Calculated properties

According to rev-vdW-DF2, RuCl2(CO)(ads) → RuCl2(ads) + CO(ads) on mixed-terminated (Al/Ru) RuAl(110) (remark: this method missed its lab check; the saddle has no imaginary mode on a rigid slab; the saddle is mainly another motion than the bond's breaking) has an E$_{TS}$ − E$_{IS}$, with the adsorbed reactant as initial state of 0.34 eV.
At the r²SCAN+rVV10//rev-vdW-DF2 level, SiHOC(CH$_3$)(CHC(CH$_3$)(O))* → SiH* + acac* on Ru(10$\bar{1}$1) (acac: acetylacetonate) (remark: the same calculation in rev-vdW-DF2 missed its lab check) shows an E$_{TS}$ − E$_{IS}$, with the adsorbed reactant as initial state of 0.50 eV.
According to r²SCAN+rVV10//rev-vdW-DF2, loss of the last ligand from Al(N(CH$_3$)$_3$)* to form Al* and N(CH$_3$)$_3$* on Pt(111) (remark: the same calculation in rev-vdW-DF2 missed its lab check) has an E$_{TS}$ − E$_{IS}$, with the adsorbed reactant as initial state of 1.64 eV.
According to r²SCAN+rVV10//rev-vdW-DF2, the reaction Ti(CH3)2(Cp)* → Ti(CH3)2* + (Cp)* on Si/Ti-terminated C54-TiSi2(131) (axes a < b < c) (remark: the same calculation in rev-vdW-DF2 missed its lab check; a much lower path may exist; DFT didn't follow the whole path) has an E$_{TS}$ − E$_{IS}$, with the adsorbed reactant as initial state of 1.45 eV.
According to r²SCAN+rVV10//rev-vdW-DF2, the reaction SiO* → O* + Si* on Si-terminated Mo3Si(110) precovered with 11.8 O per nm² (1.35 nm² surface supercell) (remark: the same calculation in rev-vdW-DF2 missed its lab check on clean surfaces' barriers; the surface itself rearranges; the layer rearranges into a higher form than its reference, and a lower one may exist; the layer has a lower arrangement that the search missed; the barrier may be too high, as the path starts above the reactants' lowest state; the saddle has no imaginary mode on a rigid slab) has an E$_{TS}$ − E$_{IS}$, with the adsorbed reactant as initial state of 1.27 eV.
According to optB88-vdW//rev-vdW-DF2, the step Ir(acac)3* → Ir(CH$_3$C(O)CC(CH$_3$)O)(acac)2* + H* on the (211) face of iridium precovered by 5.5 CH$_3$ adsorbates per nm² (1.82 nm² cell, acac: acetylacetonate) (remark: the same calculation in rev-vdW-DF2 missed its lab check on clean surfaces' barriers) has an E$_{TS}$ − E$_{IS}$, with the adsorbed reactant as initial state of 1.01 eV and a ΔΔE_TS (covered − clean, each vs. gas phase) of 2.21 eV.
At the r²SCAN+rVV10//rev-vdW-DF2 level, the reaction Ni(CH2CHCH2)(Cp)* → Ni(CH2CHCH)(Cp)* + H* on Al-terminated Ni2Al3(10-11) (remark: the same calculation in rev-vdW-DF2 missed its lab check; the barrier may be too low, as DFT didn't follow the whole path) shows an E$_{TS}$ − E$_{IS}$, with the adsorbed reactant as initial state of 0.60 eV and an E$_a$,app (from the gas-phase reactant) of -0.66 eV.
According to RPBE//rev-vdW-DF2, BHCl* → BCl* + H* on Rh(100) (remark: the saddle is mainly another motion than the bond's breaking) has an E$_{TS}$ − E$_{IS}$, with the adsorbed reactant as initial state of 0.15 eV.
According to RPBE//rev-vdW-DF2, Zr(CH$_3$)* → Zr(CH$_2$)* + H* on the Al-terminated D0₂₃ ZrAl$_3$(110) surface (remark: the barrier may be too low, as DFT didn't follow the whole path) has an E$_{TS}$ − E$_{IS}$, with the adsorbed reactant as initial state of 1.12 eV.
At the rev-vdW-DF2 level, the dissociation of adsorbed MoOCl$_4$ into adsorbed MoCl$_4$ and O on CO-precovered Mo(321) (7.2 CO per nm²) (1.11 nm² surface supercell) (remark: this method missed its lab check on clean surfaces' barriers; the layer rearranges into a higher form than its reference, and a lower one may exist; it may split as it lands; the saddle has no imaginary mode on a rigid slab; further bonds break past the saddle) shows an E$_{TS}$ − E$_{IS}$, with the adsorbed reactant as initial state of 0.16 eV.
According to RPBE//rev-vdW-DF2, dissociation of adsorbed CHCHC into adsorbed CHC and CH on the (101) surface of θ-CuAl$_2$, Al/Cu-terminated has an E$_{TS}$ − E$_{IS}$, with the adsorbed reactant as initial state of 1.56 eV.
According to rev-vdW-DF2, the surface reaction SiHCl$_3$* → SiHCl$_2$* + Cl* over Si-terminated CoSi$_2$(111) with a preadsorbed cyclopentadienyl density of 4.0 per nm² (1.49 nm² surface supercell) (remark: this method missed its lab check on clean surfaces' barriers; the layer has a lower arrangement that the search missed; the barrier may be too low, as DFT didn't follow the whole path) has an E$_{TS}$ − E$_{IS}$, with the adsorbed reactant as initial state of 1.84 eV and an E$_a$,app (from the gas-phase reactant) of 1.40 eV.
According to r²SCAN+rVV10//rev-vdW-DF2, the reaction Mo(NH2)(HI)I2* → Mo(NH2)I2* + HI* on Mo/N-terminated β-Mo2N(001) (remark: the same calculation in rev-vdW-DF2 missed its lab check; close to its periodic image, so may depend on the cell's size) has an E$_{TS}$ − E$_{IS}$, with the adsorbed reactant as initial state of 0.38 eV.
According to RPBE//rev-vdW-DF2, the reaction (EtCp)* → cyclo[C(CHCH3)CHCHCHCH]* + H* on Ni/Si-terminated NiSi(010) (axes b < a < c) has an E$_{TS}$ − E$_{IS}$, with the adsorbed reactant as initial state of 0.80 eV.
According to optB88-vdW//rev-vdW-DF2, the reaction Al(N(CH3)2)2(iPr-amd)* → Al(N(CH3)2)(iPr-amd)* + N(CH3)2* on Al-terminated NiAl(100) (iPr-amd: N,N'-diisopropylacetamidinate) (remark: the same calculation in rev-vdW-DF2 missed its lab check) has an E$_{TS}$ − E$_{IS}$, with the adsorbed reactant as initial state of 0.48 eV and an E$_a$,app (from the gas-phase reactant) of -2.66 eV.
At the optB88-vdW//rev-vdW-DF2 level, the surface reaction SiI$_3$OCH$_3$_ad → SiI$_2$OCH$_3$_ad + I_ad on Si-terminated NbSi$_2$(10$\bar{1}$2) in the presence of 11.7 coadsorbed O per nm² (1.53 nm² surface supercell) (remark: the same calculation in rev-vdW-DF2 missed its lab check on clean surfaces' barriers; the surface itself rearranges; the layer has a lower arrangement that the search missed; the layer rearranges into a higher form than its reference, and a lower one may exist; may include a further rebuilding of the surface) shows an E$_{TS}$ − E$_{IS}$, with the adsorbed reactant as initial state of 0.51 eV.